Computed values

Pb2SnGeTe4 (space group Imma); r²SCAN+rVV10; shear elastic modulus 32.2 GPa; Young's modulus 79 GPa
ZrTaNb4Mn9Sn5 (space group I-4); r²SCAN; shear elastic modulus 42 GPa; Young's modulus 112 GPa
Nb2WO5I6 (space group C2); r²SCAN+D4; shear elastic modulus 11 GPa; Young's modulus 29 GPa
Ti4MnInGa2 (space group P4/mmm); r²SCAN; shear elastic modulus 33 GPa; Young's modulus 90 GPa
Mn2Pd2ZnGa (space group P4/mmm); r²SCAN; shear elastic modulus 36 GPa; Young's modulus 97 GPa
Mg3MoN4 (space group P-1); GGA-PBEsol; shear elastic modulus 112 GPa; Young's modulus 268 GPa
Fe3RhO6 (space group Cm); r²SCAN+U; shear elastic modulus 56 GPa; Young's modulus 151 GPa
Pa3Si (space group Pm-3n); r²SCAN; shear elastic modulus 24 GPa; Young's modulus 65 GPa
Li4CoFeS4 (space group Pc); r²SCAN; shear elastic modulus 14 GPa; Young's modulus 37 GPa
HfZrTi2Mn8 (space group P3m1); r²SCAN; shear elastic modulus 87 GPa; Young's modulus 194 GPa
chalcopyrite copper aluminum ditelluride; r²SCAN; shear elastic modulus 27 GPa; Young's modulus 70 GPa
W3Co5B2 (space group Cmmm); r²SCAN; shear elastic modulus 133 GPa; Young's modulus 345 GPa
KFe2Sb2 (space group Cmmm); r²SCAN; shear elastic modulus 14 GPa; Young's modulus 35 GPa
CuFeO2 (space group R-3); r²SCAN+U; shear elastic modulus 14 GPa; Young's modulus 38 GPa
rhodium vanadate (RhVO4) (space group Cmmm); r²SCAN; shear elastic modulus 90 GPa; Young's modulus 244 GPa
TiFeAs (space group Pnma); r²SCAN; shear elastic modulus 78 GPa; Young's modulus 200 GPa
MnNbS2 (space group R3m); r²SCAN; shear elastic modulus 40 GPa; Young's modulus 108 GPa
Na4LiH5 (space group Immm); r²SCAN; shear elastic modulus 23 GPa; Young's modulus 53 GPa
Hf2Nb2Mn6GaAl (space group P3m1); r²SCAN; shear elastic modulus 92 GPa; Young's modulus 209 GPa
CoAlSi (space group P21/m); r²SCAN; shear elastic modulus 88 GPa; Young's modulus 222 GPa
Zr2B2N (space group R-3m); r²SCAN; shear elastic modulus 204 GPa; Young's modulus 481 GPa
Zr2NbAl (space group P4_2/mmc); r²SCAN; shear elastic modulus 48 GPa; Young's modulus 127 GPa
K2CaCdSb2 (space group Pmc2_1); r²SCAN+rVV10; shear elastic modulus 17 GPa; Young's modulus 43 GPa
K2Si2B6O (space group R-3m); r²SCAN; shear elastic modulus 75.6 GPa; Young's modulus 185 GPa
Mn3Co4Ga (space group I4/mmm); r²SCAN; shear elastic modulus 115 GPa; Young's modulus 290 GPa
Fe7Ti4O18 (space group P3); r²SCAN+U; shear elastic modulus 59 GPa; Young's modulus 159 GPa
Mg3NiPd12B2 (space group R3m); GGA-PBEsol; shear elastic modulus 58 GPa; Young's modulus 157 GPa
Ti8C2N3 (space group C2/m); r²SCAN; shear elastic modulus 111 GPa; Young's modulus 278 GPa
MoCrB4 (space group R-3m); r²SCAN; shear elastic modulus 218 GPa; Young's modulus 513 GPa
BaBi3 (space group C2/m); r²SCAN+rVV10; shear elastic modulus 17 GPa; Young's modulus 43 GPa
cuprous chromite (CuCrO2) (space group R-3m); r²SCAN+U+rVV10; shear elastic modulus 56 GPa; Young's modulus 153 GPa
Li2Zn4Co2Mn3TiO16 (space group P2_1); r²SCAN+U; shear elastic modulus 74 GPa; Young's modulus 193 GPa